First-principles data

r2SCAN gives a (110) slab of PbBiVO5 in C2/m (terminated by Bi over O) an outward displacement of the outermost Bi atoms relative to the slab centre of -0.53 angstrom. r2SCAN predicts that a (11-20) slab of Ho3CuSiS7 in P6_3 (terminated by Ho over HoS) has an outward displacement of the outermost Ho atoms relative to the slab centre of -0.37 angstrom. r2SCAN predicts that the (101) surface of Ho6Ni2Sn in Immm (ending in half a plane of Sn over HoNi) has an outward displacement of the outermost Sn atoms relative to the slab centre of -0.35 angstrom. r2SCAN gives a (001) slab of NbO2 in P2_1/c (terminated by O over O and Nb) an outward displacement of the outermost O atoms relative to the slab centre of -0.21 angstrom. r2SCAN gives a (10-1) slab of Bi2S6O21 in P-1 (terminated by O over O (out of S2O2), O, O, S2O (out of S2O2) and 2 O) an outward displacement of the outermost O atoms relative to the slab centre of 0.10 angstrom. r2SCAN gives a (10-10) slab of La5RuPb3 in P6_3/mcm (terminated by Pb over La) an outward displacement of the outermost Pb atoms relative to the slab centre of -0.19 angstrom. r2SCAN gives a (013) slab of Ta3Mo5 in Immm (terminated by half a plane of Ta over Ta and Mo) an outward displacement of the outermost Ta atoms relative to the slab centre of -0.18 angstrom. r2SCAN predicts that a (110) slab of AgPdGaO4 in Imma (terminated by half a plane of Ag over 2 O) has an outward displacement of the outermost Ag atoms relative to the slab centre of -0.46 angstrom.